Calculated properties

According to r²SCAN+U, LaW9O28 in P6mm has an O 2p electron count per atom (filled states) of 4.8 and an occupied O 2p band centre relative to EF of -5.26 eV. At the r²SCAN level, Pd3Au2Zn2 in C2/m shows a Pd 4d electron count per atom (filled states) of 9.5, an occupied Pd 4d band centre relative to EF of -2.66 eV, an Au 5d electron count per atom (filled states) of 9.8, an occupied Au 5d band centre relative to EF of -4.67 eV, a Zn 3d electron count per atom (filled states) of 10 and an occupied Zn 3d band centre relative to EF of -7.47 eV. At the r²SCAN+U level, Mn3Fe2V(PO4)6 in P1 shows a Mn 3d electron count per atom (filled states) of 4.8, a centre of gravity of the occupied Mn 3d states with respect to the top of the valence band of -4.46 eV, a Fe 3d electron count per atom (filled states) of 6.1, a centre of gravity of the occupied Fe 3d states with respect to the top of the valence band of -3.25 eV, a V 3d electron count per atom (filled states) of 2.9 and a centre of gravity of the occupied V 3d states with respect to the top of the valence band of -3.91 eV. According to r²SCAN, ordered LaPt2Ge0.5Si1.5 in P-4m2 has a Ge 4s electron count per atom (filled states) of 1.4, an occupied Ge 4s band centre relative to EF of -9.34 eV, a Ge 4p electron count per atom (filled states) of 2.7, an occupied Ge 4p band centre relative to EF of -3.94 eV, a Si 3p electron count per atom (filled states) of 2.8 and an occupied Si 3p band centre relative to EF of -3.92 eV. At the r²SCAN level, Nd2InGe2 in P4/mbm shows a Ge 4s electron count per atom (filled states) of 1.3, an occupied Ge 4s band centre relative to EF of -8.63 eV, a Ge 4p electron count per atom (filled states) of 2.8 and an occupied Ge 4p band centre relative to EF of -2.68 eV. At the r²SCAN+U level, Fr2CrCl5·4H2O in C2/c shows a Cl 3p electron count per atom (filled states) of 5.7 and a centre of gravity of the occupied Cl 3p states with respect to the top of the valence band of -0.89 eV. According to r²SCAN+rVV10, Rb4U3SnS12 in Im-3m has a Rb 4p electron count per atom (filled states) of 6.0, a centre of gravity of the occupied Rb 4p states with respect to the top of the valence band of -10.37 eV, a U 6d electron count per atom (filled states) of 3.0, a U 5f electron count per atom (filled states) of 2.8, a centre of gravity of the occupied U 5f states with respect to the top of the valence band of -1.73 eV and a Sn 5s electron count per atom (filled states) of 1.6. According to r²SCAN+rVV10, CsRbSiOSeS in C2/m has a Cs 5p electron count per atom (filled states) of 6.0, a centre of gravity of the occupied Cs 5p states with respect to the top of the valence band of -7.50 eV, a Rb 4p electron count per atom (filled states) of 6.0, a centre of gravity of the occupied Rb 4p states with respect to the top of the valence band of -10.19 eV, a Si 3p electron count per atom (filled states) of 1.5 and a centre of gravity of the occupied Si 3p states with respect to the top of the valence band of -5.11 eV. According to r²SCAN, La4ZnGa3 in I4/mmm has a Ga 4s electron count per atom (filled states) of 1.2, an occupied Ga 4s band centre relative to EF of -5.80 eV, a Ga 4p electron count per atom (filled states) of 2.0 and an occupied Ga 4p band centre relative to EF of -1.31 eV. At the r²SCAN+rVV10 level, ScZr2Te4 in C2/m shows a Sc 3d electron count per atom (filled states) of 1.8, an occupied Sc 3d band centre relative to EF of -2.74 eV, a Zr 4d electron count per atom (filled states) of 3.1, an occupied Zr 4d band centre relative to EF of -2.44 eV, a Te 5s electron count per atom (filled states) of 1.7 and an occupied Te 5s band centre relative to EF of -11.85 eV. At the r²SCAN level, YMgRh2Si2 in P-3m1 shows an Y 4d electron count per atom (filled states) of 2.1, an occupied Y 4d band centre relative to EF of -2.39 eV, a Rh 4d electron count per atom (filled states) of 8.5, an occupied Rh 4d band centre relative to EF of -3.24 eV, a Si 3p electron count per atom (filled states) of 3.0 and an occupied Si 3p band centre relative to EF of -3.60 eV. At the r²SCAN level, Ra2Mn2OSe2F2 in I4/mmm shows a Mn 3d electron count per atom (filled states) of 5.3, a centre of gravity of the occupied Mn 3d states with respect to the top of the valence band of -3.10 eV, an O 2p electron count per atom (filled states) of 5.2, a centre of gravity of the occupied O 2p states with respect to the top of the valence band of -4.03 eV, a Se 4p electron count per atom (filled states) of 5.3 and a centre of gravity of the occupied Se 4p states with respect to the top of the valence band of -2.81 eV. At the r²SCAN level, PtGe in P63/mmc shows a Pt 5d electron count per atom (filled states) of 8.9, an occupied Pt 5d band centre relative to EF of -4.21 eV, a Ge 4s electron count per atom (filled states) of 1.5, an occupied Ge 4s band centre relative to EF of -9.19 eV, a Ge 4p electron count per atom (filled states) of 2.6 and an occupied Ge 4p band centre relative to EF of -4.31 eV. At the r²SCAN level, Mg3Ti2TaN6 in C2/m shows a Ti 3d electron count per atom (filled states) of 2.3, an occupied Ti 3d band centre relative to EF of -4.54 eV, a Ta 5d electron count per atom (filled states) of 2.8, an occupied Ta 5d band centre relative to EF of -5.59 eV, a N 2p electron count per atom (filled states) of 4.5 and an occupied N 2p band centre relative to EF of -4.58 eV. According to r²SCAN, CrZn3 in I4/mmm has a Cr 3d electron count per atom (filled states) of 5.4, an occupied Cr 3d band centre relative to EF of -1.99 eV, a Zn 3d electron count per atom (filled states) of 10 and an occupied Zn 3d band centre relative to EF of -7.67 eV. At the r²SCAN level, BaW2O4(PO4)2 in P21/c shows an O 2p electron count per atom (filled states) of 4.9 and a centre of gravity of the occupied O 2p states with respect to the top of the valence band of -2.41 eV. At the r²SCAN+U level, Cs4NaNp3O12 in I4/mmm shows a Cs 5p electron count per atom (filled states) of 5.9, a centre of gravity of the occupied Cs 5p states with respect to the top of the valence band of -6.18 eV, a Np 6d electron count per atom (filled states) of 1.7, a centre of gravity of the occupied Np 6d states with respect to the top of the valence band of -3.20 eV, a Np 5f electron count per atom (filled states) of 3.6 and a centre of gravity of the occupied Np 5f states with respect to the top of the valence band of -1.63 eV. According to r²SCAN, Ba4CoI2O12 in R-3m has a Ba 5p electron count per atom (filled states) of 5.9, a centre of gravity of the occupied Ba 5p states with respect to the top of the valence band of -11.09 eV, a Co 3d electron count per atom (filled states) of 7.2, a centre of gravity of the occupied Co 3d states with respect to the top of the valence band of -2.22 eV, an I 5p electron count per atom (filled states) of 1.4 and a centre of gravity of the occupied I 5p states with respect to the top of the valence band of -6.77 eV. According to r²SCAN, ZrRhIrCu in Pmmm has a Cu 3d electron count per atom (filled states) of 9.7 and an occupied Cu 3d band centre relative to EF of -2.81 eV. At the r²SCAN level, La4Rh3Ge in Pmm2 shows a La 5d electron count per atom (filled states) of 2.1, an occupied La 5d band centre relative to EF of -2.11 eV, a La 4f electron count per atom (filled states) of 0.2, an occupied La 4f band centre relative to EF of -1.75 eV, a Rh 4d electron count per atom (filled states) of 8.4 and an occupied Rh 4d band centre relative to EF of -2.33 eV. According to r²SCAN+U, AlCrSnO6 in P42nm has an Al 3p electron count per atom (filled states) of 0.6, an occupied Al 3p band centre relative to EF of -4.48 eV, a Cr 3d electron count per atom (filled states) of 3.9, an occupied Cr 3d band centre relative to EF of -3.89 eV, a Sn 5s electron count per atom (filled states) of 0.6 and an occupied Sn 5s band centre relative to EF of -7.02 eV. According to r²SCAN+U+rVV10, Cs6ZnFeO5 in Cm has an O 2p electron count per atom (filled states) of 5.3 and a centre of gravity of the occupied O 2p states with respect to the top of the valence band of -1.81 eV. At the r²SCAN level, AgPdP2O7 in C2 shows an O 2p electron count per atom (filled states) of 5.0 and a centre of gravity of the occupied O 2p states with respect to the top of the valence band of -4.25 eV. At the r²SCAN level, Ag8In2Ga3 in P2/m shows an Ag 4d electron count per atom (filled states) of 9.8, an occupied Ag 4d band centre relative to EF of -5.14 eV, an In 5s electron count per atom (filled states) of 1.3, an occupied In 5s band centre relative to EF of -5.93 eV, an In 5p electron count per atom (filled states) of 2.4 and an occupied In 5p band centre relative to EF of -3.36 eV.